Formula  Symmetry  System  experiment  Theory  Remark  Result
MgAl₂O₄ spinel  Fd-3m  -  -  DFT-PBEsol  -  hole mass (harmonic mean over directions) 2.712 m_e
quartz-type GeO₂  -  -  -  revPBE  doubtful  hole mass (harmonic mean over directions) 5.032 m_e
orthorhombic RbTaO₃  Amm2  -  -  DFT (LDA)  doubtful  hole mass (harmonic mean over directions) 1.393 m_e
trigonal GaBiO₄  P3₁21  -  -  DFT-r2SCAN  doubtful  hole mass (harmonic mean over directions) 4.707 m_e
trigonal ordered In₀.₅Al₀.₅N  P3m1  uniaxially strained by +2.25% along [1-100], zero transverse strain  -  PBE+D3(BJ)  -  hole mass (harmonic mean over directions) 0.408 m_e; energy relative to the unstrained cell 5.159 meV/atom; uniaxial stress, positive in tension 5.527 GPa
monoclinic GeSiN₂O  P2₁  -  -  DFT-PBEsol  doubtful  hole mass (harmonic mean over directions) 7.779 m_e
orthorhombic Na₂O  Pnma  +3% axial strain in the [100] direction  -  DFT (LDA)  doubtful  hole mass (harmonic mean over directions) 0.987 m_e
trigonal BaSr₂Zr₃O₉  P-3m1  -  -  DFT-PBEsol  doubtful  hole mass (harmonic mean over directions) 1.237 m_e
delafossite LuAgO2  R-3m  -  -  DFT-r2SCAN  doubtful  hole mass (harmonic mean over directions) 0.778 m_e
rhombohedral InAlO₃  R3c  -  -  DFT (LDA)  -  hole mass (harmonic mean over directions) 2.628 m_e
KAgH2O2  Pma2  -  -  DFT-PBEsol  -  hole mass (harmonic mean over directions) 1.392 m_e
rhombohedral Ga₆AlP₃As₄  R3m  uniaxially strained by +3% along [11-20], zero transverse strain  -  DFT-PBEsol  -  hole mass (harmonic mean over directions) 0.140 m_e; energy relative to the unstrained cell 8.041 meV/atom; uniaxial stress, positive in tension 4.018 GPa
monoclinic Cs₂Pb₂Cl₃Br₃  Cm  (100) plane strained biaxially by +1.6%  -  DFT-PBEsol  -  hole mass (harmonic mean over directions) 0.241 m_e
cubic BeSO₄  F-43m  -  -  DFT-PBE  doubtful  hole mass (harmonic mean over directions) 1.791 m_e
LaScAl2O6  P4/mmm  -  -  DFT-PBE  doubtful  hole mass (harmonic mean over directions) 0.848 m_e
hexagonal Ba₃BAsO₃  P6₃/mmc  -  -  r²SCAN+D3(BJ)-ATM  doubtful  hole mass (harmonic mean over directions) 0.755 m_e
orthorhombic ordered Ge₀.₅Si₀.₅O₂  P2₁2₁2  -  -  PBEsol+D3  -  hole mass (harmonic mean over directions) 0.983 m_e
MgCd2ZnSe4  P1  -  -  DFT-PBEsol  -  hole mass (harmonic mean over directions) 0.247 m_e; energy relative to the Amm2 order 2.280 meV/atom
monoclinic BaSrHfZrO₆  P2/m  -  -  DFT-PBE  -  hole mass (harmonic mean over directions) 1.280 m_e
monoclinic Ge₃Hf₃N₈  Pm  -  -  DFT (LDA)  doubtful  hole mass (harmonic mean over directions) 2.465 m_e
trigonal NaLiAg₂Te₂  P-3m1  -  -  DFT (LDA)  -  hole mass (harmonic mean over directions) 0.148 m_e
monoclinic YNbO₄  P2₁  -  -  DFT-PBEsol  -  hole mass (harmonic mean over directions) 1.758 m_e
monoclinic Ge₂SiN₄  Cc  (010)-plane biaxial strain: -4.5%, cell clamped out of plane  -  optB86b-vdW  -  hole mass (harmonic mean over directions) 1.216 m_e
orthorhombic ordered In₀.₇₅Ga₀.₂₅P  Pmm2  (001) plane strained biaxially by +3%  -  DFT-PBEsol  -  hole mass (harmonic mean over directions) 0.113 m_e; energy relative to the unstrained cell 12.26 meV/atom; mean in-plane stress, positive in tension 2.677 GPa
otavite (CdCO₃)  -  -  -  DFT-PBEsol  -  hole mass (harmonic mean over directions) 1.643 m_e
rhombohedral Sc₂InGaO₆  R3  +2.4% axial strain in the [11-20] direction  -  DFT-PBEsol  doubtful  hole mass (harmonic mean over directions) 1.411 m_e
orthorhombic ZrGe₃O₈  C222  (100) plane strained biaxially by -2%  -  DFT-PBE  -  hole mass (harmonic mean over directions) 2.654 m_e; energy relative to the unstrained cell 6.534 meV/atom; mean in-plane stress, positive in tension -4.365 GPa
orthorhombic TlCl  Cmcm  (100) plane strained biaxially by +1%  unstrained TlCl (Pm-3m): hole mass 0.58 m_e (along [100], polaron mass, X point, parallel to 100, cyclotron resonance)  GLLB-SC  -  hole mass (harmonic mean over directions) 0.543 m_e
In2Ga3P5  R3m  -  -  r²SCAN+rVV10  -  hole mass (harmonic mean over directions) 0.250 m_e
monoclinic LaScO₃  C2/m  (100) plane strained biaxially by -1%  -  DFT-r2SCAN  -  hole mass (harmonic mean over directions) 1.677 m_e; energy relative to the unstrained cell 2.262 meV/atom; mean in-plane stress, positive in tension -2.070 GPa
orthorhombic ThZnSe₃  Cmcm  -  -  DFT-r2SCAN  -  hole mass (harmonic mean over directions) 0.320 m_e
monoclinic LiCu₇O₄  C2/m  -  -  DFT-PBEsol  -  hole mass (harmonic mean over directions) 0.425 m_e; shear modulus (Hill average) 8.14 GPa; Young's modulus (Hill average) 23.82 GPa; Poisson's ratio (Hill average) 0.464; longitudinal speed of sound in a polycrystal 4.584 km/s